DFT results

With r2SCAN+U, we obtain for the (110) surface of MgFeGaO4 (P4122) a surface energy σ of 1.52 J m-2.
Calculations on Mn₂Fe₃Al(1 1 1) (Cmmm, orthorhombic) with r²SCAN yield a surface energy σ of 2.32 J m-2.
With r2SCAN+rVV10, we obtain for PH₄Br(2 0 1) (P4/nmm, tetragonal) a surface energy σ of 0.35 J m-2.
With r²SCAN, we obtain for the (11-20) surface of Mn2Ge (P63/mmc) a surface energy σ of 1.09 J m-2.
With r²SCAN, we obtain for the (102) surface of LiLaNi (Pnma) (no spin) a surface energy σ of 0.75 J m-2.
With r2SCAN+rVV10, we obtain for the (11-1) surface of Cu2Ga2Te3S (C2) a surface energy σ of 0.50 J m-2.
With r2SCAN+rVV10, we obtain for Ca₂GaSbS₅(1 1 1) (Pnma, orthorhombic) a surface energy σ of 0.44 J m-2.
With r²SCAN, we obtain for BaLa₂Se₄(1 0 0) (I4̄2d, tetragonal) (same orientation, cut at a different position) (remark: may be polar) a surface energy σ of 0.78 J m-2.
With r²SCAN, we obtain for ordered Hf₀.₅Ti₁.₅As(1 1 2) (I4mm, tetragonal) a surface energy σ of 1.67 J m-2.
With r²SCAN, we obtain for Ti₃C(0 0 1) (Immm, orthorhombic) a surface energy σ of 1.94 J m-2.
With r2SCAN+rVV10, we obtain for NaB₃H₈(3 1 0) (Pmn2₁, orthorhombic) a surface energy σ of 0.25 J m-2.
Calculations on the (110) surface of Ag2HgTeBr2 (Cmc21) with r²SCAN yield a surface energy σ of 0.12 J m-2.
With r²SCAN, we obtain for the (112) surface of BaPtIn2 (Cmcm) a surface energy σ of 0.66 J m-2.
Calculations on Na₂CuAs(1 0 0) (Cmcm, orthorhombic) with r2SCAN+rVV10 yield a surface energy σ of 0.50 J m-2.
Calculations on ZnIn₂SnP₄(1 2 1) (I4̄, tetragonal) with r²SCAN yield a surface energy σ of 0.80 J m-2.
Calculations on the (211) surface of A15 V3Ge (Pm-3n) with r²SCAN yield a surface energy σ of 2.23 J m-2.
With r2SCAN+rVV10, we obtain for cubic perovskite KCaCl₃(2 1 1) (remark: perhaps lowered by a distortion) a surface energy σ of 0.36 J m-2.
Calculations on HfVMo(0 1 1) (Imma, orthorhombic) with r²SCAN yield a surface energy σ of 2.77 J m-2.
Calculations on Mn₃Ir₅(2 2 1) (Cmmm, orthorhombic) with r²SCAN yield a surface energy σ of 2.26 J m-2.
With r2SCAN+rVV10, we obtain for RhPS(2 1 0) (P2₁3, cubic) a surface energy σ of 2.01 J m-2.
With r²SCAN, we obtain for the (100) surface of Bi5Fe2O12 (C2/m) a surface energy σ of 0.40 J m-2.
With r²SCAN, we obtain for Y₃Cu(1 1 0) (Pnma, orthorhombic) a surface energy σ of 1.11 J m-2.
With r²SCAN, we obtain for MgBeTe₂(1 1 4) (I4̄2d, tetragonal) a surface energy σ of 0.53 J m-2.
Calculations on monoclinic Gd₂MoO₆(1 1 0) with r²SCAN yield a surface energy σ of 0.89 J m-2.